PET-OMAD-S (machine-learned potential) gives Na2CaSe2 in P-3m1 a ΔH_f of -1.4 eV atom⁻¹.
PET-OMat-S (machine-learned potential) predicts that Bi5PbHg2 in Cm (remark: doubtful: it relaxed to a cell whose proportions differ from the given one's by over 8%) has a ΔH_f of 0.1 eV atom⁻¹.